With r2SCAN meta-GGA, we obtain for Gd₂GeO₅ (P2₁/c) a bulk modulus of 114 GPa.
Calculations on CaLaFeWO₆ (P1) with r2SCAN+U+rVV10 yield a bulk modulus of 158 GPa.
Calculations on In₂GeSe₂ (P-3m1) with r2SCAN+rVV10 yield a bulk modulus of 32 GPa.
With r2SCAN+rVV10, we obtain for CsDyHgTe₃ (Cmcm) a bulk modulus of 23 GPa.
With r2SCAN meta-GGA, we obtain for BaCu₄Ge₂ (R-3m) a bulk modulus of 82 GPa.
With r2SCAN+rVV10, we obtain for AuCN (gold(I) cyanide) (P6mm) a bulk modulus of 64 GPa.
With r2SCAN meta-GGA, we obtain for Ca₂BiMnO₆ (P2₁/c) a bulk modulus of 152 GPa.
Calculations on GdWO₄Br (gadolinium bromotungstate) (P-1) with r2SCAN meta-GGA yield a bulk modulus of 46 GPa.
With r2SCAN+rVV10, we obtain for TlBi3O4Cl2 (P4/mmm) a bulk modulus of 60 GPa.
With r2SCAN meta-GGA, we obtain for FeAsTe (P21/c) a bulk modulus of 118 GPa.
With r2SCAN meta-GGA, we obtain for LiSc4O5 (I4/m) a bulk modulus of 176 GPa.
With r2SCAN+rVV10, we obtain for wurtzite CdSe (P63mc) a bulk modulus of 54 GPa. Measurements on CdSe (P63mc) find a bulk modulus of 53 GPa.